Calculated properties

bare (111) face of copper, HfCl4 adsorbed on a full inhibitor layer of pivalic acid (bound by tBuCOOH → C5H9O2* + ½ H2; 3.4 per nm²), less one molecule per cell,, supercell area of 1.48 nm² / r²SCAN+rVV10 (remark: the inhibitors move aside, over an unknown barrier) / shortest chlorine–copper distance, from the molecule to the surface 2.44 angstrom / shortest hafnium–copper distance, from the molecule to the surface 2.87 angstrom / d_min(Hf_molecule–O_inhibitor) 1.97 angstrom / Hf height of the precursor above the pristine layer's top heavy atom -2.3 angstrom / net charge of the adsorbed molecule by Bader charge analysis -0.09 e